Simulation summary

a-HfO2 (6.7 OH/nm²), reaction C8H11O3Si* + H2O → C8H12O3Si + OH* at a full inhibitor layer of trimethoxy(phenyl)silane (bound by SiPh(OMe)3 + H* → SiC8H11O2* + CH4O; 2.5 per nm²), 1.19 nm² cell, gas at 10 Pa by transition-state theory on rev-vdW-DF2//r2SCAN+rVV10 (remark: r2SCAN+rVV10 missed its lab check on layers' densities and losses; a higher saddle may lie on the way; an unconfirmed saddle; one patch of a glass that a learned potential made; the loss may only thin the layer; with estimated vibrations) → log10 of the net rate per site in s⁻¹, ignoring competing reactions (150 °C) -5.0, log10 of the net rate per site in s⁻¹, ignoring competing reactions (250 °C) -3.9, log10 of the net rate per site in s⁻¹, ignoring competing reactions (350 °C) -3.1, log10 of the net rate per site in s⁻¹, ignoring competing reactions (450 °C) -2.5